We ran r2SCAN on scandium-doped Hf0.5Zr0.5O2 in the polar Pca2_1 phase, Sc on 12.5% of cation sites with compensating V_O on 3.12% of O sites (fully relaxed, one Hf14Zr14Sc4O62 SQS, uniform switching through the tetragonal P4_2/nmc structure) (remark: not checked against measurements) and found that its ferroelectric switching barrier is 26.3 meV per formula unit, its energy difference between the reversed and initial states at fixed dopant positions is 6.9 meV per formula unit and its half the switched polarization along c is 40.6 μC cm⁻².
When the reaction O-H* + Ta(NMe2)5 → O-Ta(NMe2)4* + HNMe2 (Ta(NMe2)5 = pentakis(dimethylamido)tantalum) on amorphous Al2O3 surface bearing 7.2 OH groups per nm² (simulation cell cross-section 1.11 nm²) is calculated with r2SCAN+rVV10 (remark: one patch of a glass that a learned potential made; other bonds change too; the slab has a lower form), the qB(reacting O, TS) from Bader charge analysis is -1.47 e, the qB(reacting H, TS) from Bader charge analysis is 0.58 e, the qB(reacting Ta, TS) from Bader charge analysis is 2.75 e and the qB(reacting N, TS) from Bader charge analysis is -1.22 e.